{"compound": "orthorhombic AlGa2N2P", "space_group": "Imm2, No. 44", "system": "(100) surface plane, 5.1 Å thick film", "method": "DFT (r2SCAN)", "surface energy [J/m²]": 1.2}